PdAuSnBi [P3m1] by DFT-PBEsol → lowest zone-center optical phonon frequency (negative if imaginary) 69.02 1/cm
HfGeN2O [Cc] by DFT-PBEsol → lowest zone-center optical phonon frequency (negative if imaginary) 97.63 1/cm, average ε∞ 4.176, static refractive index n(0) averaged over directions 2.044
HfAu5Zn4 [P4/mmm] by DFT-PBEsol → lowest zone-center optical phonon frequency (negative if imaginary) 35.68 1/cm
MgYNi2Ga2 [P-3m1] by SevenNet-l3i5 (machine-learned potential) → lowest zone-center optical phonon frequency (negative if imaginary) 62.12 1/cm
Ca4AgCuN2 [Amm2] by PET-OMAD-S (machine-learned potential) → lowest zone-center optical phonon frequency (negative if imaginary) 70.88 1/cm
Ba2AgAuAs2 [P-6m2] by DFT-PBEsol → lowest zone-center optical phonon frequency (negative if imaginary) 57.75 1/cm
Ti5TaCo4 [P4/mmm] by MACE-MPA-0 (machine-learned potential) → lowest zone-center optical phonon frequency (negative if imaginary) 51.96 1/cm
W4Mo3 [C2/m] by PET-OMAD-S (machine-learned potential) → lowest zone-center optical phonon frequency (negative if imaginary) 95.93 1/cm
Cs2HfCl4Br2 [C2/m] by PET-MAD-S 1.6 (machine-learned potential) → lowest zone-center optical phonon frequency (negative if imaginary) 35.78 1/cm
Ti2MoFe [P4/mmm] by DFT-r2SCAN → lowest zone-center optical phonon frequency (negative if imaginary) 160.4 1/cm
Ag2GaAl4 [R-3m] by SevenNet-0 (machine-learned potential) → lowest zone-center optical phonon frequency (negative if imaginary) 36.64 1/cm
HfNbTi2O8 [Cmmm] by DFT-PBEsol → lowest zone-center optical phonon frequency (negative if imaginary) 66.13 1/cm
LaCoBN [P4/nmm] by MACE-MPA-0 (machine-learned potential) → lowest zone-center optical phonon frequency (negative if imaginary) 97.99 1/cm
Ti3WRu2 [P4/mmm] by PET-OMAD-S (machine-learned potential) → lowest zone-center optical phonon frequency (negative if imaginary) 96.16 1/cm
SbP5 [P2_1/m] by SevenNet-l3i5 (machine-learned potential) → lowest zone-center optical phonon frequency (negative if imaginary) 48.44 1/cm
CaCo2SiP [I4mm] by MACE-MPA-0 (machine-learned potential) → lowest zone-center optical phonon frequency (negative if imaginary) 171.2 1/cm
Hf3Mn2Fe [P4/mmm] by SevenNet-l3i5 (machine-learned potential) → lowest zone-center optical phonon frequency (negative if imaginary) 52.60 1/cm
Hf4NbZn5 [P4/mmm] by DFT-PBEsol → lowest zone-center optical phonon frequency (negative if imaginary) 54.52 1/cm
TaNbGe [Pnma] by DFT-PBEsol → lowest zone-center optical phonon frequency (negative if imaginary) 75.27 1/cm
Sc4NS [C2/m] by DFT-PBEsol → lowest zone-center optical phonon frequency (negative if imaginary) 161.5 1/cm
YSc2Pd4Zn [R-3m] by PET-OMAD-S (machine-learned potential) → lowest zone-center optical phonon frequency (negative if imaginary) 52.87 1/cm
Au8Cu [I4/mmm] by MACE-MPA-0 (machine-learned potential) → lowest zone-center optical phonon frequency (negative if imaginary) 52.70 1/cm
ordered Mg2In2.5Ga0.5 [P4/mmm] by PET-OMat-S (machine-learned potential) → lowest zone-center optical phonon frequency (negative if imaginary) 12.89 1/cm
RbK2OsO4 [I-4m2] by DFT-PBEsol → lowest zone-center optical phonon frequency (negative if imaginary) -212.4 1/cm
Ge4SSe3 [P21/m] by r2SCAN+rVV10 → lowest zone-center optical phonon frequency (negative if imaginary) 35.45 1/cm
Sn3Ge5C2 [Imm2] by rev-vdW-DF2 → lowest zone-center optical phonon frequency (negative if imaginary) 36.68 1/cm
Ta8Mo [I4/mmm] by PET-MAD-S 1.6 (machine-learned potential) → lowest zone-center optical phonon frequency (negative if imaginary) 63.39 1/cm
MnNiSn [F-43m] by DFT-PBEsol → lowest zone-center optical phonon frequency (negative if imaginary) 185.6 1/cm
Rh3Ni [I4/mmm] by DFT-PBEsol → lowest zone-center optical phonon frequency (negative if imaginary) 185.6 1/cm
Ag2AsS3 [Imm2] by PET-OMAD-S (machine-learned potential) → lowest zone-center optical phonon frequency (negative if imaginary) 44.58 1/cm
HfSiC2 [Pmc21] by PET-OMat-S (machine-learned potential) → lowest zone-center optical phonon frequency (negative if imaginary) 85.19 1/cm
Sr4CaTe5 [I4/mmm] by DFT-PBEsol → lowest zone-center optical phonon frequency (negative if imaginary) 30.55 1/cm